Relaxed structures from a DFT study of N on O's site next to interstitial H in Sc2O3 (Ia-3)

They can include metastable forms and reference structures, such as a clean host or a free molecule. Learned potentials proposed many of the starting structures, and made any amorphous part.

A periodic cell (HNO95Sc64, charge +3, net moment 1 μB), relaxed in HSE06:
161
Lattice="0 9.8249 9.8249 -9.8249 -9.8249 0 0 -9.8249 9.8249" pbc="T T T"
O -1.507 -1.149 1.075
O -3.97 -3.306 1.441
O -6.097 -6 1.524
Sc -0.313 0.07 2.442
Sc -7.39 -7.393 2.466
Sc -4.659 -5.095 2.466
Sc -2.313 -2.321 2.488
O -8.651 -8.74 3.407
O -5.917 -3.809 3.443
O -3.743 -1.078 3.4
O -3.872 -6.45 3.746
O -1.009 -1.415 3.735
O -5.979 -8.308 3.752
O -8.288 -6.066 3.842
O -1.512 1.202 3.853
N -2.868 -3.569 4.412
Sc -9.823 -7.341 4.577
Sc -4.981 -2.33 4.646
Sc -7.357 -9.462 4.908
Sc -2.458 -5.566 4.935
Sc -7.349 -4.56 4.932
Sc -2.455 -0.3 4.929
Sc -9.746 -12.172 5.201
Sc -4.948 -7.412 5.305
O -1.956 -3.584 5.422
O -8.303 -10.98 5.967
O -3.38 -8.672 5.989
O -6.422 -6.079 5.99
O -3.4 1.198 5.981
O -8.755 -8.309 6.084
O -1.019 -6.393 6.123
O -5.978 -3.38 6.099
O -3.87 -1.439 6.113
O -1.071 3.407 6.087
O -8.813 -13.643 6.38
O -6.077 -8.766 6.439
O -8.647 -3.852 6.421
O -1.168 -1.108 6.42
O -3.75 -6.047 6.469
Sc -7.416 -12.296 7.355
Sc -9.482 -9.809 7.371
Sc -4.547 -9.829 7.352
Sc -7.374 -7.366 7.378
Sc -2.457 -7.411 7.429
Sc -5.266 -4.919 7.383
Sc -7.376 -2.455 7.384
Sc -2.528 -2.356 7.438
Sc -4.592 0.047 7.388
Sc -2.459 2.469 7.356
Sc -0.334 4.913 7.356
Sc -0.272 -5.011 7.469
O -8.637 -15.812 8.333
O -6.097 -10.909 8.288
O -1.167 -8.78 8.33
O -8.659 -5.993 8.308
O -3.746 -3.823 8.279
O -6.082 -1.064 8.315
O -1.168 1.072 8.295
O -1.081 -3.415 8.537
O -8.767 -11.339 8.648
O -6.464 -13.572 8.729
O -3.844 -8.322 8.669
O -5.984 -6.432 8.664
O -8.761 -1.52 8.66
O -3.836 1.528 8.661
O -1.064 6.415 8.666
O -3.407 -10.996 8.757
O -8.306 -8.673 8.763
O -1.495 -6.107 8.79
O -6.43 -3.751 8.767
O -3.404 -1.154 8.77
O -1.512 3.748 8.772
Sc -4.965 -12.245 9.341
Sc -9.817 -17.231 9.506
Sc -9.81 -7.375 9.469
Sc -4.94 -2.463 9.485
Sc -7.37 -15.093 9.832
Sc -7.378 -10.174 9.818
Sc -2.472 -9.469 9.836
Sc -7.374 -5.268 9.827
Sc -2.469 -4.568 9.814
Sc -7.367 -0.35 9.827
Sc -2.44 0.356 9.824
Sc -2.404 5.218 9.792
Sc -4.918 -7.362 10.181
Sc -9.806 -2.452 10.165
Sc 0.001 -2.464 10.151
Sc -4.917 2.424 10.152
O -8.288 -13.572 10.895
O -6.426 -8.687 10.897
O -3.405 -6.072 10.883
O -8.342 -3.751 10.888
O -1.493 -1.174 10.872
O -6.423 1.165 10.893
O -3.425 3.783 10.901
O -8.749 -16.257 10.997
O -5.896 -11.408 11.007
O -1.075 -8.297 10.996
O -8.766 -6.431 10.989
O -3.841 -3.399 10.977
O -5.984 -1.519 10.994
O -1.062 1.504 10.983
O -8.629 -10.914 11.334
O -6.087 -5.99 11.341
O -1.155 -3.848 11.286
O -8.658 -1.059 11.336
O -3.74 1.069 11.328
O -3.744 -8.746 11.355
O -1.233 5.997 11.366
H -4.691 -12.5 11.521
Sc -2.428 2.407 12.241
Sc -9.467 -14.738 12.279
Sc -7.377 -12.284 12.284
Sc -5.255 -9.782 12.29
Sc -7.369 -7.366 12.271
Sc -2.457 -7.341 12.289
Sc -9.489 -4.922 12.273
Sc -4.568 -4.908 12.277
Sc -7.366 -2.455 12.268
Sc -2.459 -2.465 12.268
Sc -5.261 -0.01 12.284
Sc -0.342 -0.025 12.281
O -8.659 -8.763 13.219
O -1.159 -5.954 13.226
O -6.094 -3.85 13.223
O -3.745 -1.076 13.218
O -1.167 3.783 13.205
O -8.772 -3.386 13.549
O -8.7 -13.22 13.568
O -5.984 -8.299 13.572
O -3.844 -6.416 13.57
O -1.057 -1.533 13.56
O -6.434 -10.974 13.675
O -8.319 -6.077 13.655
O -3.401 -3.741 13.658
O -6.435 -1.165 13.664
O -1.519 1.155 13.664
Sc -9.788 -7.399 14.37
Sc -4.923 -2.461 14.384
Sc -7.379 -9.46 14.745
Sc -2.458 -5.246 14.734
Sc -7.389 -4.563 14.716
Sc -2.454 -0.372 14.731
Sc -9.813 -12.282 15.086
Sc -4.916 -7.341 15.08
O -8.303 -10.99 15.809
O -6.45 -6.069 15.813
O -1.51 -3.741 15.813
O -8.758 -8.307 15.907
O -6.035 -3.397 15.904
O -3.845 -1.54 15.912
O -6.083 -8.742 16.251
O -3.753 -5.953 16.26
O -1.163 -1.081 16.255
Sc -9.473 -9.835 17.196
Sc -7.355 -7.389 17.194
Sc -5.282 -4.923 17.187
Sc -2.435 -2.458 17.19
O -3.759 -3.851 18.231
O -5.984 -6.427 18.49
O -8.307 -8.662 18.582

A periodic cell (HNO95Sc64), relaxed in HSE06:
161
Lattice="0 9.8249 9.8249 -9.8249 -9.8249 0 0 -9.8249 9.8249" pbc="T T T"
O -1.507 -1.165 1.081
N -3.923 -3.351 1.2
O -6.084 -6.001 1.525
Sc -7.374 -7.373 2.455
Sc -4.571 -4.964 2.496
Sc -2.403 -2.477 2.498
Sc -0.351 0.006 2.456
O -8.663 -8.753 3.399
O -6.079 -3.841 3.4
O -3.743 -1.082 3.396
O -5.984 -8.307 3.747
O -3.825 -6.461 3.765
O -8.31 -6.077 3.844
O -1.049 -1.501 3.765
O -1.521 1.17 3.844
O -3.394 -3.761 3.891
Sc -4.907 -2.461 4.574
Sc -0.004 2.46 4.562
Sc -7.371 -9.468 4.911
Sc -2.451 -5.275 4.928
Sc -7.373 -4.557 4.916
Sc -2.457 -0.348 4.918
Sc -4.914 -7.372 5.273
Sc 0 -2.456 5.273
O -8.318 -10.985 5.976
O -3.393 -8.66 5.982
O -6.43 -6.074 5.982
O -1.511 -3.75 5.991
O -3.396 1.168 5.984
O -8.759 -8.304 6.079
O -1.062 -6.435 6.086
O -5.985 -3.395 6.084
O -3.843 -1.513 6.084
O -1.073 3.4 6.083
O -8.66 -13.671 6.424
O -6.082 -8.748 6.426
O -3.747 -5.987 6.44
O -8.664 -3.842 6.431
O -1.17 -1.068 6.437
Sc -7.386 -12.279 7.351
Sc -9.478 -9.818 7.37
Sc -4.555 -9.812 7.355
Sc -7.375 -7.364 7.369
Sc -2.453 -7.372 7.376
Sc -5.266 -4.913 7.372
Sc -0.35 -4.915 7.373
Sc -7.371 -2.458 7.371
Sc -2.456 -2.457 7.372
Sc -4.56 0.001 7.372
Sc -2.463 2.465 7.374
Sc -0.364 4.92 7.377
O -8.656 -15.809 8.31
O -6.096 -10.877 8.28
O -1.164 -8.761 8.312
O -8.668 -5.977 8.309
O -3.747 -3.844 8.309
O -6.079 -1.07 8.309
O -1.17 1.08 8.308
O -6.455 -13.575 8.718
O -8.763 -11.338 8.656
O -3.392 -10.975 8.721
O -3.843 -8.305 8.661
O -5.987 -6.43 8.659
O -1.068 -3.398 8.662
O -8.759 -1.518 8.659
O -3.846 1.517 8.661
O -1.085 6.438 8.663
O -8.314 -8.653 8.757
O -1.514 -6.079 8.759
O -6.43 -3.748 8.758
O -3.396 -1.165 8.759
O -1.534 3.764 8.765
Sc -4.93 -12.276 9.364
Sc -9.824 -17.195 9.473
Sc -4.913 -2.457 9.472
Sc -0.009 2.465 9.472
Sc -7.363 -15.089 9.826
Sc -7.373 -10.174 9.82
Sc -2.457 -9.482 9.828
Sc -7.371 -5.265 9.826
Sc -2.456 -4.56 9.825
Sc -7.368 -0.356 9.825
Sc -2.457 0.353 9.825
Sc -2.495 5.286 9.838
Sc -4.912 -7.368 10.177
Sc 0 -2.457 10.176
Sc -4.913 2.453 10.181
Sc -0.004 7.37 10.176
O -8.305 -13.571 10.893
O -6.429 -8.66 10.892
O -3.397 -6.078 10.893
O -8.312 -3.747 10.893
O -1.515 -1.166 10.892
O -6.43 1.16 10.893
O -3.395 3.743 10.906
O -8.757 -16.253 10.99
O -5.983 -11.339 10.976
O -1.07 -8.306 10.991
O -8.755 -6.432 10.99
O -3.843 -3.396 10.99
O -5.982 -1.519 10.991
O -1.066 1.515 10.99
O -8.658 -10.894 11.339
O -3.746 -8.756 11.342
O -6.079 -5.983 11.341
O -1.164 -3.844 11.341
O -8.658 -1.067 11.342
O -3.746 1.067 11.342
O -1.167 5.974 11.343
H -4.585 -12.554 11.496
Sc -9.471 -14.739 12.28
Sc -7.376 -12.279 12.282
Sc -5.263 -9.821 12.281
Sc -7.368 -7.371 12.279
Sc -2.456 -7.368 12.28
Sc -9.47 -4.919 12.28
Sc -4.56 -4.913 12.279
Sc -7.373 -2.455 12.279
Sc -2.456 -2.457 12.279
Sc -5.267 0 12.28
Sc -0.351 -0.002 12.28
Sc -2.448 2.451 12.283
O -8.656 -8.759 13.22
O -1.167 -5.979 13.221
O -6.081 -3.843 13.213
O -3.746 -1.069 13.214
O -1.161 3.841 13.225
O -8.756 -13.219 13.57
O -5.979 -8.31 13.57
O -3.845 -6.429 13.57
O -8.761 -3.398 13.57
O -1.069 -1.519 13.568
O -6.426 -10.991 13.664
O -8.306 -6.081 13.665
O -3.397 -3.747 13.666
O -6.432 -1.164 13.667
O -1.51 1.162 13.668
Sc -9.821 -7.372 14.385
Sc -4.914 -2.455 14.378
Sc -7.365 -9.475 14.737
Sc -2.458 -5.264 14.736
Sc -7.371 -4.559 14.729
Sc -2.456 -0.353 14.731
Sc -9.823 -12.28 15.088
Sc -4.912 -7.37 15.088
O -8.305 -10.992 15.806
O -6.434 -6.081 15.801
O -1.516 -3.744 15.802
O -8.752 -8.31 15.903
O -5.987 -3.393 15.89
O -3.845 -1.514 15.891
O -3.752 -5.982 16.249
O -1.162 -1.065 16.246
O -6.077 -8.756 16.253
Sc -9.47 -9.825 17.193
Sc -7.369 -7.371 17.195
Sc -5.279 -4.918 17.177
Sc -2.45 -2.448 17.181
O -3.757 -3.835 18.103
O -5.979 -6.428 18.485
O -8.307 -8.661 18.58

A periodic cell (HNO95Sc64, charge -2), relaxed in HSE06:
161
Lattice="0 9.8249 9.8249 -9.8249 -9.8249 0 0 -9.8249 9.8249" pbc="T T T"
O -1.519 -1.163 1.068
O -3.848 -3.391 1.168
O -6.081 -5.973 1.52
Sc -2.432 -2.452 2.436
Sc -0.35 -0.021 2.434
Sc -7.374 -7.369 2.459
Sc -4.554 -4.908 2.459
O -8.657 -8.759 3.384
O -6.074 -3.841 3.389
O -3.748 -1.072 3.398
O -5.985 -8.297 3.741
O -3.847 -6.43 3.744
O -1.067 -1.521 3.747
O -8.308 -6.081 3.837
O -3.395 -3.748 3.846
O -1.516 1.161 3.842
Sc -4.921 -2.46 4.571
Sc -0.006 2.458 4.571
Sc -7.371 -9.473 4.908
Sc -2.454 -5.268 4.912
Sc -7.359 -4.563 4.906
Sc -2.46 -0.354 4.909
Sc -9.821 -12.285 5.272
Sc -4.91 -7.367 5.26
O -8.306 -10.996 5.984
O -3.387 -8.653 5.982
O -6.415 -6.09 5.965
O -1.516 -3.751 5.984
O -3.399 1.163 5.983
O -8.757 -8.337 6.06
O -1.065 -6.433 6.087
O -5.998 -3.407 6.089
O -3.848 -1.52 6.08
O -1.069 3.395 6.076
O -8.666 -3.858 6.333
O -6.065 -8.778 6.404
O -3.741 -5.984 6.429
O -1.171 -1.075 6.424
O -8.66 -13.671 6.452
Sc -7.372 -12.281 7.372
Sc -9.476 -9.827 7.37
Sc -4.561 -9.816 7.371
Sc -7.358 -7.401 7.367
Sc -2.459 -7.368 7.374
Sc -5.261 -4.916 7.378
Sc -0.356 -4.913 7.37
Sc -2.457 -2.457 7.369
Sc -4.574 -0.006 7.374
Sc -2.43 2.475 7.368
Sc -7.466 -2.56 7.473
Sc -0.283 5 7.478
O -8.681 -6.125 8.183
O -8.661 -15.799 8.31
O -6.083 -10.894 8.307
O -1.168 -8.749 8.31
O -3.717 -3.851 8.302
O -6.095 -1.079 8.32
O -1.185 1.05 8.291
O -5.998 -6.432 8.646
O -8.761 -11.36 8.66
O -8.295 -8.713 8.736
O -3.846 -8.299 8.657
O -1.065 -3.395 8.661
O -8.777 -1.422 8.666
O -3.397 -1.167 8.747
O -3.852 1.519 8.662
O -1.212 6.511 8.673
O -6.444 -13.571 8.762
O -3.42 -10.977 8.755
O -1.514 -6.075 8.759
H -8.774 -3.851 8.759
O -6.335 -3.744 8.769
O -1.521 3.779 8.758
Sc -4.921 -12.277 9.471
Sc -9.799 -7.36 9.485
Sc -0.001 -7.368 9.471
Sc -4.912 -2.452 9.477
Sc -7.371 -15.091 9.826
Sc -7.369 -10.179 9.827
Sc -2.455 -9.479 9.833
Sc -7.517 -5.222 9.77
Sc -2.455 -4.558 9.827
Sc -7.366 -0.337 9.828
Sc -2.459 0.355 9.816
Sc -2.467 5.281 9.822
Sc -9.732 -2.565 10.111
Sc -4.941 -7.343 10.179
Sc -0.001 -2.457 10.179
Sc -4.911 2.46 10.181
O -8.307 -13.574 10.889
O -6.415 -8.67 10.885
O -3.379 -6.075 10.895
O -1.522 -1.18 10.884
O -6.43 1.179 10.895
O -3.405 3.75 10.897
O -8.758 -16.252 10.989
O -5.983 -11.347 10.993
O -1.065 -8.305 10.989
N -8.785 -6.408 10.971
O -8.231 -3.716 11.027
O -3.835 -3.395 10.995
O -5.965 -1.495 11.004
O -1.109 1.477 10.985
O -8.662 -10.896 11.339
O -3.743 -8.751 11.345
O -6.046 -5.978 11.346
O -1.161 -3.847 11.342
O -8.65 -1.07 11.337
O -3.757 1.077 11.344
O -1.155 5.978 11.324
Sc -7.414 -7.317 12.214
Sc -9.47 -14.738 12.282
Sc -7.368 -12.279 12.278
Sc -5.268 -9.808 12.288
Sc -2.457 -7.368 12.284
Sc -9.457 -4.945 12.267
Sc -4.565 -4.921 12.279
Sc -2.455 -2.46 12.282
Sc -7.368 -2.44 12.319
Sc -5.26 0.006 12.282
Sc -0.355 0.01 12.274
Sc -2.441 2.463 12.27
O -8.667 -8.773 13.236
O -1.16 -5.98 13.221
O -6.06 -3.838 13.246
O -3.739 -1.067 13.213
O -1.183 3.84 13.244
O -8.759 -13.214 13.542
O -5.967 -8.331 13.588
O -3.833 -6.428 13.579
O -8.728 -3.367 13.628
O -1.069 -1.511 13.563
O -6.435 -11 13.67
O -8.308 -6.077 13.712
O -3.379 -3.741 13.679
O -6.402 -1.149 13.693
O -1.523 1.168 13.664
Sc -9.816 -7.366 14.379
Sc -4.905 -2.458 14.387
Sc -7.37 -9.478 14.736
Sc -7.371 -4.554 14.74
Sc -2.456 -0.345 14.732
Sc -2.434 -5.262 14.764
Sc -9.823 -12.274 15.076
Sc -4.912 -7.375 15.086
O -8.32 -11.002 15.821
O -6.423 -6.078 15.813
O -1.51 -3.733 15.825
O -8.751 -8.3 15.905
O -5.978 -3.39 15.913
O -3.861 -1.494 15.893
O -1.178 -1.053 16.241
O -6.082 -8.753 16.267
O -3.746 -5.976 16.26
Sc -9.473 -9.814 17.183
Sc -7.368 -7.364 17.191
Sc -5.272 -4.914 17.194
Sc -2.486 -2.449 17.18
O -3.789 -3.835 18.128
O -5.984 -6.425 18.49
O -8.302 -8.628 18.585

A periodic cell (HNO95Sc64, charge +3, net moment 1 μB), relaxed in DD-r2SCAN (23.5% exact exchange):
161
Lattice="0 9.7988 9.7988 -9.7988 -9.7988 0 0 -9.7988 9.7988" pbc="T T T"
O -1.502 -1.145 1.071
O -3.956 -3.298 1.43
O -6.081 -5.982 1.521
Sc -0.31 0.071 2.435
Sc -7.37 -7.373 2.459
Sc -4.646 -5.079 2.461
Sc -2.306 -2.314 2.481
O -8.628 -8.716 3.399
O -5.9 -3.796 3.432
O -3.735 -1.08 3.388
O -5.962 -8.284 3.742
O -3.86 -6.431 3.738
O -1.006 -1.41 3.725
O -8.265 -6.049 3.833
O -1.509 1.199 3.843
N -2.847 -3.551 4.407
Sc -9.797 -7.321 4.567
Sc -4.972 -2.32 4.637
Sc -7.339 -9.439 4.896
Sc -2.449 -5.551 4.927
Sc -7.33 -4.549 4.918
Sc -2.448 -0.296 4.915
Sc -9.726 -12.144 5.186
Sc -4.935 -7.392 5.289
O -1.932 -3.576 5.42
O -8.283 -10.951 5.952
O -3.371 -8.647 5.973
O -6.405 -6.063 5.973
O -3.391 1.195 5.965
O -8.733 -8.285 6.069
O -1.016 -6.382 6.108
O -5.961 -3.37 6.083
O -3.86 -1.437 6.095
O -1.067 3.398 6.072
O -8.786 -13.609 6.364
O -6.062 -8.743 6.423
O -8.624 -3.842 6.405
O -1.166 -1.102 6.403
O -3.739 -6.028 6.454
Sc -7.396 -12.262 7.335
Sc -4.539 -9.803 7.335
Sc -2.452 2.464 7.338
Sc -0.332 4.9 7.338
Sc -9.458 -9.784 7.351
Sc -2.451 -7.392 7.41
Sc -7.355 -7.346 7.359
Sc -0.272 -4.994 7.446
Sc -5.251 -4.906 7.365
Sc -7.357 -2.449 7.365
Sc -2.519 -2.354 7.412
Sc -4.58 0.047 7.369
O -8.615 -15.769 8.31
O -6.081 -10.879 8.266
O -1.164 -8.757 8.308
O -8.637 -5.975 8.287
O -3.735 -3.814 8.256
O -6.066 -1.06 8.291
O -1.166 1.069 8.274
O -1.077 -3.403 8.515
O -8.745 -11.309 8.625
O -3.836 -8.3 8.646
O -5.968 -6.416 8.641
O -8.738 -1.516 8.638
O -3.827 1.525 8.638
O -1.062 6.399 8.645
O -6.447 -13.535 8.709
O -3.398 -10.968 8.737
O -8.284 -8.649 8.74
O -6.413 -3.74 8.744
O -3.394 -1.151 8.746
O -1.493 -6.089 8.766
O -1.51 3.739 8.75
Sc -4.951 -12.213 9.321
Sc -9.785 -7.355 9.447
Sc -9.79 -17.183 9.481
Sc -4.925 -2.455 9.461
Sc -7.351 -15.05 9.806
Sc -7.358 -10.145 9.792
Sc -2.465 -9.445 9.811
Sc -7.355 -5.251 9.802
Sc -2.464 -4.557 9.788
Sc -7.347 -0.347 9.801
Sc -2.434 0.352 9.797
Sc -2.4 5.205 9.77
Sc 0 -2.457 10.122
Sc -9.78 -2.444 10.137
Sc -4.905 2.419 10.125
Sc -4.906 -7.342 10.153
O -1.492 -1.171 10.843
O -8.267 -13.534 10.866
O -6.411 -8.662 10.868
O -3.396 -6.056 10.853
O -8.319 -3.741 10.86
O -3.832 -3.389 10.948
O -6.407 1.164 10.864
O -3.415 3.773 10.874
O -8.727 -16.213 10.968
O -5.883 -11.375 10.978
O -1.073 -8.273 10.967
O -8.745 -6.414 10.961
O -5.967 -1.515 10.965
O -1.059 1.501 10.955
O -8.608 -10.883 11.305
O -3.734 -8.723 11.327
O -6.072 -5.973 11.312
O -1.153 -3.838 11.258
O -8.634 -1.055 11.307
O -3.73 1.067 11.299
O -1.229 5.981 11.339
H -4.668 -12.471 11.496
Sc -9.445 -14.698 12.247
Sc -7.351 -7.346 12.239
Sc -9.465 -4.909 12.242
Sc -4.558 -4.895 12.245
Sc -2.452 -2.458 12.237
Sc -7.347 -2.448 12.237
Sc -0.34 -0.024 12.248
Sc -2.423 2.402 12.21
Sc -7.358 -12.249 12.251
Sc -5.241 -9.756 12.256
Sc -2.45 -7.32 12.256
Sc -5.245 -0.009 12.251
O -8.636 -8.74 13.184
O -1.156 -5.937 13.191
O -6.078 -3.84 13.188
O -3.735 -1.071 13.183
O -1.165 3.777 13.173
O -8.678 -13.184 13.533
O -5.968 -8.276 13.536
O -3.835 -6.399 13.534
O -8.75 -3.376 13.513
O -1.054 -1.528 13.524
O -6.42 -10.943 13.638
O -8.297 -6.062 13.621
O -3.392 -3.73 13.624
O -6.419 -1.161 13.629
O -1.516 1.154 13.629
Sc -9.763 -7.379 14.335
Sc -4.91 -2.454 14.348
Sc -7.36 -9.435 14.707
Sc -2.452 -5.229 14.696
Sc -7.37 -4.552 14.678
Sc -2.447 -0.369 14.693
Sc -9.788 -12.249 15.044
Sc -4.903 -7.322 15.039
O -8.28 -10.961 15.767
O -6.434 -6.052 15.771
O -1.507 -3.73 15.771
O -8.736 -8.284 15.866
O -6.017 -3.387 15.863
O -3.836 -1.535 15.872
O -6.067 -8.719 16.209
O -3.743 -5.937 16.218
O -1.16 -1.077 16.213
Sc -7.336 -7.368 17.15
Sc -5.266 -4.909 17.142
Sc -2.429 -2.451 17.146
Sc -9.45 -9.808 17.151
O -3.749 -3.841 18.181
O -5.968 -6.409 18.441
O -8.284 -8.638 18.534

A periodic cell (HNO95Sc64), relaxed in DD-r2SCAN (23.5% exact exchange):
161
Lattice="0 9.7988 9.7988 -9.7988 -9.7988 0 0 -9.7988 9.7988" pbc="T T T"
O -1.503 -1.163 1.078
N -3.913 -3.343 1.198
O -6.069 -5.984 1.522
Sc -7.355 -7.354 2.449
Sc -0.348 0.006 2.45
Sc -4.561 -4.952 2.49
Sc -2.397 -2.471 2.492
O -8.639 -8.73 3.39
O -6.063 -3.831 3.39
O -3.732 -1.078 3.387
O -5.967 -8.284 3.737
O -3.815 -6.444 3.756
O -8.288 -6.061 3.835
O -1.045 -1.497 3.755
O -1.517 1.168 3.835
O -3.385 -3.75 3.882
Sc -4.895 -2.455 4.565
Sc -0.004 2.454 4.553
Sc -7.352 -9.445 4.898
Sc -2.444 -5.26 4.915
Sc -7.354 -4.547 4.903
Sc -2.451 -0.345 4.905
Sc -4.901 -7.353 5.258
Sc 0 -2.45 5.257
O -8.295 -10.956 5.96
O -3.383 -8.636 5.966
O -6.413 -6.058 5.965
O -1.507 -3.739 5.974
O -3.386 1.165 5.968
O -8.737 -8.281 6.064
O -1.058 -6.419 6.07
O -5.968 -3.386 6.069
O -3.834 -1.509 6.068
O -1.07 3.391 6.068
O -8.637 -13.635 6.408
O -6.066 -8.725 6.41
O -3.737 -5.97 6.424
O -8.64 -3.833 6.415
O -1.168 -1.064 6.421
Sc -7.366 -12.246 7.332
Sc -4.546 -9.786 7.337
Sc -7.356 -7.344 7.349
Sc -9.455 -9.792 7.35
Sc -2.446 -7.352 7.357
Sc -5.25 -4.9 7.352
Sc -0.347 -4.902 7.354
Sc -7.351 -2.451 7.352
Sc -2.449 -2.451 7.352
Sc -4.55 0.001 7.353
Sc -2.456 2.458 7.354
Sc -0.361 4.907 7.357
O -8.632 -15.766 8.289
O -6.081 -10.846 8.257
O -1.161 -8.738 8.29
O -8.644 -5.959 8.287
O -3.737 -3.834 8.287
O -6.063 -1.066 8.286
O -1.167 1.076 8.286
O -8.741 -11.307 8.633
O -3.833 -8.282 8.638
O -5.97 -6.413 8.636
O -1.065 -3.388 8.639
O -8.736 -1.515 8.636
O -3.836 1.513 8.638
O -1.081 6.421 8.64
O -6.438 -13.538 8.697
O -3.384 -10.946 8.7
O -8.292 -8.629 8.735
O -1.51 -6.064 8.737
O -6.413 -3.737 8.736
O -3.387 -1.163 8.737
O -1.53 3.753 8.743
Sc -4.918 -12.241 9.344
Sc -4.9 -2.45 9.45
Sc -0.009 2.459 9.449
Sc -9.798 -17.15 9.45
Sc -7.343 -15.047 9.8
Sc -7.354 -10.144 9.794
Sc -2.451 -9.459 9.803
Sc -7.351 -5.249 9.8
Sc -2.449 -4.55 9.8
Sc -7.349 -0.353 9.8
Sc -2.451 0.35 9.8
Sc -2.487 5.268 9.812
Sc -4.9 -7.348 10.148
Sc 0 -2.45 10.148
Sc -0.004 7.35 10.147
Sc -4.9 2.447 10.152
O -8.283 -13.535 10.864
O -5.969 -11.307 10.946
O -6.412 -8.636 10.863
O -3.388 -6.062 10.863
O -8.289 -3.737 10.863
O -1.512 -1.163 10.863
O -6.414 1.158 10.864
O -3.385 3.732 10.876
O -8.734 -16.21 10.961
O -1.067 -8.284 10.962
O -8.733 -6.415 10.962
O -3.833 -3.387 10.961
O -5.966 -1.516 10.963
O -1.063 1.511 10.962
O -8.636 -10.864 11.31
O -3.736 -8.733 11.313
O -6.063 -5.966 11.312
O -1.162 -3.834 11.312
O -8.634 -1.064 11.312
O -3.735 1.063 11.312
O -1.163 5.957 11.313
H -4.566 -12.526 11.477
Sc -9.448 -14.699 12.248
Sc -7.357 -12.246 12.249
Sc -5.247 -9.795 12.248
Sc -7.348 -7.351 12.247
Sc -2.45 -7.348 12.247
Sc -9.447 -4.906 12.248
Sc -4.55 -4.899 12.247
Sc -2.45 -2.45 12.246
Sc -7.353 -2.449 12.247
Sc -5.251 0 12.248
Sc -0.348 -0.002 12.248
Sc -2.441 2.445 12.25
O -8.632 -8.736 13.185
O -1.164 -5.962 13.186
O -6.065 -3.834 13.179
O -3.736 -1.065 13.179
O -1.158 3.832 13.19
O -8.734 -13.183 13.534
O -5.962 -8.288 13.533
O -3.835 -6.412 13.534
O -8.739 -3.389 13.535
O -1.065 -1.515 13.532
O -6.409 -10.963 13.628
O -8.283 -6.065 13.63
O -3.388 -3.737 13.631
O -6.416 -1.161 13.632
O -1.506 1.159 13.633
Sc -9.794 -7.352 14.35
Sc -4.901 -2.448 14.342
Sc -7.346 -9.451 14.698
Sc -2.452 -5.248 14.697
Sc -7.351 -4.549 14.691
Sc -2.45 -0.35 14.692
Sc -9.797 -12.247 15.047
Sc -4.899 -7.351 15.046
O -8.283 -10.963 15.763
O -6.417 -6.065 15.759
O -1.512 -3.734 15.76
O -5.97 -3.383 15.849
O -8.73 -8.288 15.862
O -3.836 -1.51 15.85
O -6.061 -8.734 16.211
O -3.742 -5.965 16.206
O -1.16 -1.061 16.204
Sc -9.447 -9.799 17.148
Sc -5.262 -4.904 17.132
Sc -2.444 -2.442 17.136
Sc -7.349 -7.352 17.15
O -3.747 -3.826 18.055
O -5.962 -6.411 18.436
O -8.284 -8.638 18.532
